Calculations on orthorhombic Li3ClI2 [Imm2, No. 44] (+1.5% biaxial strain in the (001) plane, other dimensions held) with DFT (PBEsol) (remark: without LO-TO splitting) yield a highest optical phonon frequency at Γ of 346 1/cm.
With HISS, we obtain for tetragonal MgAuZn2Se4 [I-42m, No. 121] (+2.4% biaxial strain in the (001) plane) (remark: without LO-TO splitting) a highest optical phonon frequency at Γ of 264 1/cm.